Within DFT-r2SCAN, Sr2CoAl8 [P4/mmm] is found to have a theoretical density of 3.45 g cm⁻³, a formation energy ΔE$_{cp}$ relative to the most competing phases of 278 meV atom⁻¹, an atomization energy per atom of 3.44 eV/atom and an electronic density of states at the Fermi level N(E$_F$) of 0.32 per eV per atom.
A (1$\bar{2}$1)-oriented surface of Fe$_{13}$Sn$_2$ [P$\bar{1}$, no. 2] was studied in DFT-r2SCAN, where its workfunction equals 4.6 eV.
Within DFT-HSE06, In$_2$GeTe [I$\bar{4}$2d, no. 122] (temperature: 300) (remark: k-mesh untested) is found to have a lattice thermal conductivity (LTC) along the highest-LTC direction, HSE06-BTE, 300 K of 5.73 W/(m K), a κ$_L$,avg (300 K, isotopically pure, BTE, HSE06) of 5.58 W/(m K), a κ$_{lat}$ (a axis, 300 K, HSE06 BTE) of 5.73 W/(m K), a κ$_{lat}$ along the b axis at 300 K from the phonon Boltzmann equation in HSE06 of 5.73 W/(m K) and a HSE06 κ$_{ph}$(300 K) along the crystallographic c axis from the Peierls–Boltzmann equation of 5.07 W/(m K).
ZrOTe [P4/nmm, no. 129] was studied in AMSET without the carriers' screening of phonons (r2SCAN's bands fitted to HSE06's, with spin-orbit coupling), where its relative contribution of polar optical phonons to hole scattering in the pure crystal at 900 K equals 87 %, its AMSET peak σS² along the most favorable axis divided by σS² along the least favorable axis at equal p-type doping and 900 K equals 10.8, its maximum p-type power factor along the best axis at 900 K from AMSET equals 47.3 μW/(cm K²), its p-type conductivity at p = 10¹⁹ cm⁻³ and 900 K (AMSET) equals 25 S/cm and its AMSET-calculated mobility at 900 K for a hole concentration of 10¹⁹ cm⁻³ equals 16 cm² V⁻¹ s⁻¹.